| compound | space group | case | functional | remark | A<sub>iso</sub>(⁶⁹Ga) [MHz] | anisotropic part (A∥ − a<sub>iso</sub>)/2 of the ⁶⁹Ga hyperfine interaction [MHz] |
|---|---|---|---|---|---|---|
| wurtzite GaN | P63mc | Cd on Ga's site next to Mn on Ga's site, charge 0, spin 3/2, about Cs symmetry, nucleus: Ga with 4 N at 1.94 to 1.97 Å, 3.17 Å from the atom with the most spin, mean of 2 alike | DD-PBE0 on HSE06 geometries | the isotropic part lacks core polarization | 13.1 | 0.81 |